DFT results

Crystal; Space group; Case; Theory; Configuration coordinate displacement ΔQ for the +2/+1 transition [amu^½ Å]; ΔR_max between charge states +2 and +1 [angstrom]
wurtzite GaN; P63mc; niobium substituting for gallium, total magnetization (μB): 0 for q = +2, 1 for q = +1; HISS; 1.39; 0.10